cesium barium iodide (Cs12BaI14) (space group #148) / DFT (r2SCAN) / volume per atom: 50 Å³/atom